- α-cristobalite SiO2(101) with a single-silanol density of 4.9 nm⁻², reaction O-GaMe2* + H → O-GaMe(CH2)* + H2 (hydrogen abstraction by a radical; following O-H* + GaMe3 → O-GaMe2* + CH4; the grafted Ga is bonded to one O and one OH of the surface), in-plane supercell area of 1.63 nm²: r2SCAN+rVV10 (remark: not checked against measurements) activation barrier (from the adsorbed state) 0.22 eV, transition-state energy (relative to the separated reactants) 0.20 eV, reverse barrier (from an intermediate) 0.43 eV, overall barrier (largest rise from any state to a later one, desorption included) 0.22 eV
- Si(100)-(2×1), with one H on each dimer atom, reaction Si-H* + Ru(EtCp)(dmpd) → Si-Ru(EtCp)* + Hdmpd (ligand exchange on a hydrogen-ended surface; dmpd = 2,4-dimethylpentadienyl), 1.18 nm² cell: r2SCAN+rVV10 (remark: not checked against measurements) activation barrier (from the adsorbed state) 1.36 eV, transition-state energy (relative to the separated reactants) 0.79 eV, reverse barrier (from the adsorbed products) 1.40 eV, overall barrier (largest rise from any state to a later one, desorption included) 1.54 eV